Crystal, Space group, Case, Theory, Remark, Result
BiMg2AsO6, Cmcm, -, GGA-PBEsol, -, highest zone-centre vibration of the computed cell 911.8 cm⁻¹
Zn3SSeTe, Imm2, -, MACE-MPA-0 (machine-learned potential), -, highest zone-centre vibration of the computed cell 260.3 cm⁻¹
Ta2CaSr3O9, P-3m1, -, MACE-MPA-0+D3(BJ) (machine-learned potential), -, highest zone-centre vibration of the computed cell 849.0 cm⁻¹
SnZrBa2O6, R-3, -, SevenNet-0 (machine-learned potential), -, highest zone-centre vibration of the computed cell 725.8 cm⁻¹
HgCdPdRb2Cl8, Cm, -, r²SCAN, -, highest zone-centre vibration of the computed cell 331.6 cm⁻¹
Ga2Al2AsSb3, Pmm2, -, DFT-LDA, -, highest zone-centre vibration of the computed cell 342.3 cm⁻¹
YLa3O6, Cm, -, r²SCAN, -, highest zone-centre vibration of the computed cell 546.4 cm⁻¹; energy of mixing from Y2O3 and La2O3 in the C2/m structure 19.90 meV/atom
Ge2CSi5, I-4, -, r²SCAN, -, highest zone-centre vibration of the computed cell 686.5 cm⁻¹; energy of mixing from Ge3Si5 and C3Si5 in the I-42m structure 64.78 meV/atom
Sn3SSeTe, Cm, -, MACE-MPA-0 (machine-learned potential), -, highest zone-centre vibration of the computed cell 198.2 cm⁻¹
NbTaLu4K2O12, Cm, -, SevenNet-l3i5 (machine-learned potential), -, highest zone-centre vibration of the computed cell 777.7 cm⁻¹
LuB, P2_1/m, -, PET-OMAD-S (machine-learned potential), -, highest zone-centre vibration of the computed cell 963.1 cm⁻¹
Fe4MgCaO6, C2/m, -, r²SCAN, -, highest zone-centre vibration of the computed cell 515.9 cm⁻¹; largest spin moment on one atom 3.591 μB
zircon-type scandium orthophosphate, -, -, r²SCAN, -, highest zone-centre vibration of the computed cell 1072 cm⁻¹
Au2LaSi2, Fmmm, -, PET-OMat-S (machine-learned potential), -, highest zone-centre vibration of the computed cell 396.1 cm⁻¹
Li3SO4F, P-43m, -, r²SCAN, -, highest zone-centre vibration of the computed cell 1139 cm⁻¹
K2BaMnBr6, P-3m1, -, MACE-MPA-0 (machine-learned potential), -, highest zone-centre vibration of the computed cell 172.0 cm⁻¹
GaInCu2S4, I-4, -, HSE, -, highest zone-centre vibration of the computed cell 343.3 cm⁻¹; energy of mixing from CuGaS2 and CuInS2 in the I-42d structure 2.585 meV/atom
PbSbO2Br, P21/m, -, HSE, -, highest zone-centre vibration of the computed cell 596.3 cm⁻¹
MnMo2W, Imm2, -, MACE-MPA-0 (machine-learned potential), -, highest zone-centre vibration of the computed cell 232.4 cm⁻¹
ScLa3S, Pm-3m, -, GGA-PBEsol, -, highest zone-centre vibration of the computed cell 340.0 cm⁻¹
InLi2Na3O4, C2, -, GGA-PBEsol, -, highest zone-centre vibration of the computed cell 536.6 cm⁻¹
Cu8Se3O, F-43m, -, GGA-PBEsol, -, highest zone-centre vibration of the computed cell 473.5 cm⁻¹
GaInSSe2, Cc, -, GGA-PBEsol, -, highest zone-centre vibration of the computed cell 367.9 cm⁻¹; energy of mixing from In2SSe2 and Ga2SSe2 in the I41md structure -3.160 meV/atom; hole mass (harmonic mean over directions) 0.430 m_e
SiS2, P42/nmc, -, MACE-MPA-0+D3(BJ) (machine-learned potential), -, highest zone-centre vibration of the computed cell 585.2 cm⁻¹
ZrAuInCl6, P3m1, -, r²SCAN, -, highest zone-centre vibration of the computed cell 340.8 cm⁻¹
Ga3TlSr2P4, Cm, -, r²SCAN, -, highest zone-centre vibration of the computed cell 326.0 cm⁻¹; energy of mixing from SrGa2P2 and SrTl2P2 in the R-3m structure 14.54 meV/atom
BiIn4Sb3, P-43m, -, PET-OMAD-S (machine-learned potential), -, highest zone-centre vibration of the computed cell 171.4 cm⁻¹; energy of mixing from InSb and InBi in the F-43m structure 3.623 meV/atom
BrI, Cmcm, -, HSE06+D3(BJ), doubtful: it relaxed to a cell whose proportions differ from the given one's by over 8%, highest zone-centre vibration of the computed cell 178.6 cm⁻¹
MnPtF6, R-3, +3% uniaxial strain along [11-20], r²SCAN, -, "highest zone-centre vibration of the computed cell 586.9 cm⁻¹; largest spin moment on one atom 4.243 μB; energy relative to the unstrained cell 0.897 meV/atom; uniaxial stress, positive in tension 0.712 GPa"
SiTeS, Ima2, -, HSE06+D3, -, highest zone-centre vibration of the computed cell 572.2 cm⁻¹
BiTlAu2Cl6, R-3, -, MACE-MPA-0 (machine-learned potential), -, highest zone-centre vibration of the computed cell 256.3 cm⁻¹
NaK3SiCN4, Cm, -, PET-OMat-S (machine-learned potential), -, highest zone-centre vibration of the computed cell 1949 cm⁻¹